Computed values

crystal, case, theory, remark, ¹⁴N NQCC [MHz]
hexagonal boron nitride, "boron-on-nitrogen antisite defect paired with beryllium on the boron site (B_N–Be_B), at the measured lattice, charge 0, spin 1/2, about Cs symmetry, nucleus: N with 3 B at 1.45 to 1.47 Å, 2.51 Å from the atom with the most spin, mean of 2 alike", PBEsol on HSE06 geometries, "the sign means little, as η is near 1", 0.20